Computed values

Within r2SCAN+rVV10+SOC, Pb4SSe3 [Pmm2] is found to have a formation energy from the elements of -0.57 eV atom⁻¹.
Within r2SCAN+SOC, a Sc3HfCu2(110) slab [P4/mmm, tetragonal] (d_slab = 6.8 Å) is found to have a work function Φ of 3.42 eV.
Ti3WRu4 [R-3m, rhombohedral] was studied in HSE06 (remark: doubtful: it includes the strain energy of another functional's geometry), where its formation energy from the elements equals -0.66 eV atom⁻¹.
A neutral La-on-Mg antisite (La_Mg) in MgLaGa2Al [I-4m2, tetragonal] (vs. pure elements, 25 atoms/cell) was studied in r2SCAN+SOC (remark: doubtful: it includes the strain energy of another functional's geometry), where its E_f equals 1.44 eV.
NbV2W3Mo6 [Cmmm, orthorhombic] was studied in PBEsol, where its θD from the mean sound velocity equals 420.5 K.
a NbRu3Ge2(110) slab [P4/mmm, tetragonal] (d_slab = 10.6 Å) was studied in HSE06, where its calculated energy band gap equals 0.00 eV.
Within HISS, a Pd3Al(101) slab [I4/mcm, tetragonal] (d_slab = 6.7 Å) is found to have a work function Φ of 4.78 eV.
Within PBEsol, FeMnCo2Ni8 [P-31m, trigonal] is found to have a formation energy from the elements of -0.01 eV atom⁻¹.
Within PBEsol, Ag5Al4 [I4/mmm, tetragonal] (remark: without LO-TO splitting) is found to have a maximum zone-center phonon frequency (no LO-TO splitting) of 286 cm^-1.
As on the Si site (As_Si) in Sr2Ir2GaSi [P4mm, tetragonal] (sublattice concentration 1/4) was studied in PBEsol, where its average DOS within approximately ±0.4 eV of the Fermi level equals 0.504 states/eV per atom.
The (11-20) surface of Co2PdNi [P-6m2] (3.8 Å film) was studied in HISS (remark: doubtful: the cells may be in different spin or electronic states, so their differences needn't come from the stated change), where its average DOS within approximately ±0.2 eV of the Fermi level equals 0.211 states/eV per atom, its spin polarisation near the Fermi level equals -2.66 % and its largest local spin magnetic moment μ_spin equals 2.374 Bohr magnetons.
Within r2SCAN, a Ga4NP2Sb(11-20) slab [P3m1, trigonal] (d_slab = 3.8 Å) is found to have a conduction band minimum below the vacuum level of 3.54 eV.
A neutral missing O atom (v_O) in BaH4O2Br2 [C2/c, monoclinic] (vs. pure elements, 36 atoms/cell) was studied in LDA (remark: doubtful: it includes the strain energy of another functional's geometry), where its E_f equals 4.31 eV.
Within AM05, a LiReO3(11-20) slab [R3c, rhombohedral] (d_slab = 7.6 Å) is found to have a work function Φ of 4.17 eV.
a KLiMnCl6(11-20) slab [P312, trigonal] (d_slab = 12.5 Å) was studied in r2SCAN (remark: doubtful: the cell's symmetry or starting geometry may have kept it from a lower structure), where its conduction band minimum below the vacuum level equals 7.06 eV.
a TaPt5(110) slab [C2/m, monoclinic] (d_slab = 14.1 Å) was studied in HSE06 (remark: doubtful: it includes the strain energy of another functional's geometry), where its surface energy σ equals 2.32 J/m².